Task: estimate the r²SCAN+rVV10 result for trigonal titanium manganese oxide TiMn₂O₆ (space group P-31m) (remark: not the ground state).
Answer: directionally averaged hole effective mass (harmonic mean) 1.272 mₑ and largest atomic spin magnetic moment 2.572 μB